According to GGA-PBEsol, Ti₂Zn₃Si (Fmmm) has a formation energy per atom of -0.39 eV atom⁻¹.
At the r²SCAN level, the (112) surface of FePd6Au (C2/m) shows a surface energy per unit area of 1.46 J/m^2.
At the r²SCAN level, Co₄CuC₄ (P-3m1) shows a formation energy per atom of 0.04 eV atom⁻¹.
At the r²SCAN level, KCoO2 (P1) shows a formation energy per atom of -1.37 eV atom⁻¹.
According to r²SCAN, La3Co2C3 (P-62m) has a volume of 16.8 Å3/atom.
According to r2SCAN+rVV10, the (001) surface of TiTe3 (P21/m) has a work function Φ of 4.83 eV.
According to r²SCAN, CaNF (P4/nmm) has a crystallographic density D_x of 3.15 g/cm^3, a formation energy ΔE_cp relative to the most competing phases of 76 meV atom⁻¹ and a cohesive energy of 4.95 eV atom⁻¹.
According to r2SCAN+rVV10, Cd₅InSb₂As₃ (010) (Cc) has an ionisation energy of 5.09 eV.